Cu8NbTaTi2 (C2/m), +1% biaxial strain in the (010) plane; DFT-LDA; N(E) within ~0.4 eV of E_F: 0.453 states/eV per atom
PdCuZnAl (P4mm); r2SCAN meta-GGA; ρλ figure of merit for basal-plane transport: 8.380 10⁻¹⁶ Ω m²; ρ × λ parallel to the c axis: 9.266 10⁻¹⁶ Ω m²
Au5W (Cmmm); r2SCAN meta-GGA; N(E) within ~0.2 eV of E_F: 0.702 states/eV per atom
BiN3Nb3Ta (Cm); DFT (PBEsol); Debye temperature derived from elastic moduli: 373.6 K
SrCaC4N4S4 (C2); r2SCAN meta-GGA; formation enthalpy: -0.58 eV per atom
AsBaHMg (P3m1), on the lattice of BaMgSbH; DD-RSH-CAM; theoretical E_gap: 2.08 eV
ordered Mg0.5Zn0.5O (P-6m2), +1% biaxial strain in the (10-10) plane; r2SCAN meta-GGA; cell parameter along the c axis: 4.319 Å; ρ: 4.494 g/cm³; mean nearest-neighbour distance: 2.001 Å; min. Mg–1NN distance: 2.000 Å; first-shell Mg bond distance (max.): 2.159 Å; out-of-plane strain normal to (10-10): -1.235 %
Cd4Mg2SSe4Te (C2/m), -2.25% biaxial strain in the (001) plane; N12; E_strain: 8.527 meV atom⁻¹; mean in-plane stress σ_∥ (positive = tensile): -2.623 GPa
Hf3NSc (Cmcm); PET-OMAD-S (machine-learned potential); Debye temperature derived from elastic moduli: 292.4 K
hexagonal Na3P (P63/mmc); DFT (PBEsol) (remark: without LO-TO splitting); top zone-centre optical mode: 235 cm-1
N2ThZn (Pmmn); HSE06 hybrid DFT; theoretical E_gap: 1.39 eV
CHf6 (P-31m); DFT (PBEsol); volume: 19.6 Å^3/atom